| crystal | case | experimental value | functional | remark | calculated maximum gap around the Fermi energy [eV] | calculated electronic gap between occupied and empty levels [eV] |
|---|---|---|---|---|---|---|
| wurtz-stannite Cu2CdSiS4 | Fe atom occupying a Si lattice site (Fe_Si), 1 of 4 replaced | undoped Cu2CdSiS4 (orthorhombic, Pmn21): band gap 2.45 eV | hybrid DFT (HSE06) | doubtful: the run may have ended in a false, metastable or unconverged electronic or spin state | 1.512 | 0.000 |